DFT results

PBEsol gives orthorhombic CrRu₃(100) (Imm2, no. 44) (slab thickness = 4.0 Å) a calculated energy band gap of 0.00 eV.
HSE06 predicts that LaNi2Al3 (P6/mmm) has a density of states within about 0.4 eV of the Fermi energy of 0.483 states/eV per atom.